Calculated properties

Formula & System & Method & Remark & E_ads per O atom vs. gas-phase H2O − H2, negative when exothermic [eV] \\
\hline
O/ScSi(010) with Sc termination, O present as an atomic layer & axes c < a < b, 5.2 O atoms/nm² & rev-vdW-DF2 & this method missed its lab check on pure metals & -1.69 \\
chemisorbed atomic O layer on the Ru(0001) surface & O coverage of 15.7 atoms/nm² & rev-vdW-DF2 & this method missed its lab check on pure metals & 0.05 \\
O/TaSi2(10-12) with Si termination, O present as an atomic layer & O coverage of 9.8 atoms/nm² & RPBE on rescaled rev-vdW-DF2 geometries & the same calculation in rev-vdW-DF2 missed its lab check on pure metals; metastable, as a structure with one of the layer's atoms under the surface lies lower & -1.04 \\